Calculated properties

C_Be in bromellite (BeO) (q = -2, C displaced from the lattice site on relaxation, similar to a vacancy–interstitial complex) was studied in DFT-r2SCAN, where its d(C–O) for the 3rd closest O neighboring C or its starting site equals 3.03 Å, its longitudinal spring constant between carbon and its 3rd nearest oxygen atom among the neighbors of its relaxed and initial positions equals 0.0 eV/Å², its C–O distance (4th nearest O among the neighbors of C and of its original site) equals 3.17 Å and its longitudinal spring constant between carbon and its 4th nearest oxygen atom among the neighbors of its relaxed and initial positions equals -0.3 eV/Å².